Simulation summary

| Compound | Space group | Case | Theory | Remark | Result |
|---|---|---|---|---|---|
| β-silicon nitride | - | point defect Rh_{Si}, spin magnetic moments of 3 and 2 μB in charge states -2 and -3, respectively, metastable in charge state -3 | DD-r2SCAN | one charge is never the lowest (negative U); such values missed their lab check | vertical emission energy for recombination of a conduction band electron with the defect in charge state -2 0.62 eV; vertical photoionization energy for electron emission from charge state -3 2.12 eV; vertical optical emission energy, defect to valence band, charge -3 before capture 4.84 eV; E_abs for hole photoemission to the valence band from q = -2 (vertical) 6.33 eV |
| aqueous cleavage of the Si-O bond of Si(C2H5)(OH)2-OSiH3 (a cluster model of a low-k film or a silane's monolayer) by HF2⁻ | - | microsolvated by 3 extra waters, 1 mol/L etchant, associative route | ωB97M-V/C-PCM//B3LYP-D4 | this method missed its lab check; a lower path may exist | overall free-energy barrier ΔG‡ (25 °C, largest climb from the reactants or any earlier minimum) 63.4 kJ mol⁻¹; lg(k/s⁻¹) per bond from Eyring theory at 25 °C and c(etchant) = 1 mol/L 1.7 |
| W/F/W sandwich with bcc (110) leads and an F coverage of 3.5 atoms/nm² | - | stacking from bottom to top, close-packed rows parallel | DFT (r2SCAN) | an idealized interface | net charge per unit area of the F from Bader analysis -2.8 e/nm² |
| a bilayer of MoSSe (Se-Mo-S from the bottom) on MoSe2 with its upper layer shifted 5/6 of the cell's long diagonal from AbA AcA stacking | - | sites lettered from the bottom, anions in capitals, strained to a common lattice, AbA BaB is at 1/3 | r2SCAN+rVV10 | not checked against measurements | total energy relative to the AbA BaB configuration 49.46 meV per unit cell; spacing of the atomic planes bounding the van der Waals gap 3.639 Å; electrostatic potential step Δφ across the slab (vacuum above minus below) -726.0 mV |
| InGaZnO4 (IGZO) | P2/m, No. 10 | (O_{i} + Mg_{Zn}) complex, Ga and Zn ordered in rows, charge +1, spin 1/2, about Cs symmetry, nucleus: In with 5 O at 2.07 to 2.20 Å, 2.59 Å from the atom with the most spin | hybrid DFT (HSE06) | the isotropic part lacks core polarization | smallest-magnitude principal component of the indium-115 hyperfine interaction -12.0 MHz; indium-115 hyperfine tensor eigenvalue with the second-largest absolute value -12.2 MHz; ¹¹⁵In hyperfine A-tensor eigenvalue with the largest absolute value -16.8 MHz |
| gaseous Ga(NEt2)2⁺ | - | singlet, cation of: bis(diethylamido)gallium | ωB97X-D3(BJ) | - | vibrational zero-point energy 7.614 eV |
| isolated Zn adatom on H-passivated Si(111) with one H per top-layer Si atom | - | - | DFT-PBEsol | the same calculation in r2SCAN+rVV10 missed its lab check on metal adatoms | E_ads (vs. isolated atom, negative = bound) -0.082 eV |
| (0001)-oriented α-Al2O3 with a hydroxylated surface (15.3 bridging OH sites/nm²) | - | band of the bend of OH bonded to two Al (one mode per cell) at the reacting site after the step O-H* + SiH3(NSi2H6) → O-SiH3* + disilazane, A_cell = 1.4 nm² | DFT-PBEsol | not checked against measurements; the product may have lower forms; rough, from few k-points | IIR per cell (in-plane, x + y) 100 km/mol |
| the gas-phase dissociative electron attachment e⁻ + CClI3 → CI3 + Cl⁻ | - | - | CCSD(T)//ωB97X-D3(BJ) | not checked against measurements | thermodynamic threshold energy at 0 K -0.77 eV |
| dissociative electron ionisation of an isolated AlH3(C2H4) molecule into AlH3⁺, neutral C2H4 and 2 outgoing electrons | - | - | PBE0-D3(BJ)//ωB97X-D3(BJ) | not checked against measurements | thermodynamic threshold energy at 0 K 10.72 eV |
| methylated a-SiO2 (SiOCH model) with 2.8 Si-CH3 and 1.4 OH per nm² | - | reaction [C2H3O2]* + Ru(acac)3 → acac* + [C2H3O2]Ru(acac)2 (Ru(acac)3 = tris(acetylacetonato)ruthenium) at a full inhibitor layer of acetic acid (bound by AcOH + OH* → C2H3O2* + H2O; 0.7 per nm²), at a gas pressure of 10 Pa, in a 1.45 nm² simulation cell | transition-state theory on HSE06-D3(BJ)//r2SCAN+rVV10 | not checked against measurements; a higher saddle may lie on the way; an unconfirmed saddle; crowded by its periodic images; one patch of a glass that a learned potential made; the slab may have a lower form; with estimated vibrations | log10 of the surface reaction rate constant relative to the adsorbed state, k in s⁻¹, T = 250 °C -14.9 |
| Sc–N bond cleavage in Sc(OH)2(H2O)-NHSc(OH)2(H2O) (a cluster model of ScN) by H3PO4 in aqueous solution | - | 3 additional explicit H₂O, etchant at 1 mol L⁻¹, path starting with binding of the new group at the metal center | ωB97M-V/C-PCM//B3LYP-D4 | this method missed its lab check; includes the metal's uptake of water; the metal may hold too few waters; forms with a further bridge, which can be much lower, were left out | complexation free energy at 25 °C (reactant complex minus separated reactants) -101.2 kJ mol⁻¹; first transition-state free energy referenced to the reactants at infinite separation (scandium–oxygen bond formation, 25 °C) -103.0 kJ mol⁻¹; free-energy difference at 25 °C (first intermediate, with the bond intact and a non-water entering group attached to the metal, minus separated reactants) -154.4 kJ mol⁻¹; relative free energy of TS2 at 25 °C (Sc-O bond formation, separated reactants taken as zero) -91.8 kJ mol⁻¹; free energy of intermediate 2, with the bond unbroken and a new non-aqua ligand on the metal centre, relative to the isolated reactants at 25 °C -144.6 kJ mol⁻¹; free energy of the product complex with respect to the isolated reactants at 25 °C -195.2 kJ mol⁻¹ |
| adsorbed Al(CH2CHCH2)(CH3)2 on Al/Ir-terminated IrAl(110) | - | - | r2SCAN+rVV10//rev-vdW-DF2 | the same calculation in rev-vdW-DF2 missed its lab check on binding energies; some starts fell apart, so it may be short-lived | harmonic ΔG_ads at 200 °C, 10 Pa -1.66 eV; harmonic ΔG_ads at 300 °C, 10 Pa -1.34 eV; harmonic ΔG_ads at 400 °C, 10 Pa -1.02 eV |
| Cu (copper) | Fm-3m, No. 225 | B bound to a monovacancy, equilibrium vacancies, 1 bar B2H6 + 1 bar H2, compound formation excluded | r2SCAN+rVV10 on rescaled r2SCAN geometries | not checked against measurements; beyond the dilute limit, so only a formal value | log10 of the boron solubility (atoms per host atom) at 800 °C 0.1 |
| In-Ga-Zn oxide (amorphous, 3:1:2 metal atomic ratio) | - | O atom (bonded to 1 In, 1 Ga and 1 Zn at 1.82 to 2.13 Å), melt-quench model no. 7, without defects | HSE06 on r2SCAN geometries | such values missed their lab check; a learned potential made the glass | C_Q (e²qQ/h) of ¹⁷O 5.64 MHz |
| dissociation of adsorbed CH3CH2CHCH2 into adsorbed CH3CHCHCH2 and H on Rh(211) | - | - | r2SCAN+rVV10//rev-vdW-DF2 | not checked against measurements; the slab's lower magnetic state isn't used | surface reaction energy ΔE, each adsorbate in its own cell -0.60 eV |
| NiAl(110) + 8.7 H/nm² (adsorbed on the bare surface) | - | reaction H(g) → H(surface), A = 0.92 nm² per surface cell | rev-vdW-DF2//r2SCAN+rVV10 | r2SCAN+rVV10 missed its lab check | mean energy change of the reaction on going from zero to this coverage -2.66 eV |
| surface reaction H2O(ads) + Br(ads) → HBr(ads) + OH(ads) on Mo(110) bearing 6.2 preadsorbed Br per nm² | - | lateral cell area: 1.12 nm² | harmonic transition-state theory on rev-vdW-DF2 | this method missed its lab check on clean surfaces' barriers; the barrier may be too high, as the path starts above the reactants' lowest state; the saddle is mainly another motion than the bond's breaking | base-10 logarithm of the per-site forward rate constant in s⁻¹ at 200 °C and unit coverages -5.1; base-10 logarithm of the per-site forward rate constant in s⁻¹ at 300 °C and unit coverages -2.2; base-10 logarithm of the per-site forward rate constant in s⁻¹ at 400 °C and unit coverages -0.2; log₁₀(k_−1/s⁻¹), reverse step, per site with θ = 1 for each reacting adsorbate, T = 300 °C 6.4 |
| monoclinic hafnium oxide | P2_1/c, No. 14 | point defect Au_{i}, total spin moment of 1 μB in the 0 charge state and 0 μB in the -1 charge state | hybrid DFT (HSE06) | one charge is never the lowest (negative U); such values missed their lab check | Franck–Condon shift dFC in charge state 0, from the geometry of charge state -1 1.62 eV; Franck–Condon shift dFC in charge state -1, from the geometry of charge state 0 1.19 eV |
| gaseous Ru(CO)3(N2) | - | name: tricarbonyl(dinitrogen)ruthenium | ωB97X-D3(BJ) | - | widest C–Ru–N angle 174 deg |
| CH3* on Pt(111) | - | - | optB88-vdW//rev-vdW-DF2 | the same calculation in rev-vdW-DF2 missed its lab check | adsorption energy, with more negative values meaning stronger binding -2.25 eV; formation energy relative to CH4(g) and H2(g) 0.16 eV |
| bare AlN(0001)-2×2 surface with Al adatoms | - | reaction C3H8(g) → CH(CH3)2* + H* (dissociative adsorption; CH(CH3)2 goes to the Al rest atom and H to the Al adatom) at an adatom and the nearest rest atom (bare Al and bare Al), lateral cell area of 1.00 nm² | HSE06-D3(BJ)//r2SCAN+rVV10 | r2SCAN+rVV10 missed its lab check on barriers | Ea from the adsorbed state 0.98 eV; relative energy of the transition state (zero = separated reactants) 0.62 eV; reverse barrier 1.31 eV; overall activation energy, largest rise from any state to a later one 0.98 eV |
| 6-atom Mo cluster on single-layer hexagonal BN | - | most favorable adsorption geometry found, cluster unreacted with the surface | r2SCAN+rVV10 | this method missed its lab check | energy gain per atom on clustering of isolated adatoms (positive if clustering is favourable) 2.65 eV; E_(N−1) + E1 − EN (adsorbed clusters and isolated adatom) 4.35 eV; ΔE per atom relative to bulk metal 3.09 eV; per-atom atomization energy of the supported cluster, to free atoms and the bare surface 2.90 eV; fragmentation energy into adsorbed clusters of 4 and 2 atoms 5.07 eV; fragmentation energy into adsorbed clusters of 3 and 3 atoms 5.85 eV |
| InGaZnO4 in the R3m structure with 25% Sb occupancy of the Zn positions (dopant density 3.1×10²¹ cm⁻³) | - | crystal with separate Ga and Zn layers, neutral dopants in a periodic supercell, undoped r2SCAN lattice parameters, Cs site symmetry, without SOC | HSE06 on r2SCAN geometries | not checked against measurements | EF − EC (undoped host with the same number of electrons in jellium) 2.116 eV |